DFT results

PBEsol predicts that ordered Hf0.75Zr0.25O2 (Amm2, No. 38) has an electron effective mass of 0.85 mₑ.
vdW-DF-cx predicts that ordered Hf0.25Zr0.75O2 (Pmm2, No. 25) (+3% biaxial strain in the (001) plane, other dimensions held) has an electron effective mass of 0.78 mₑ.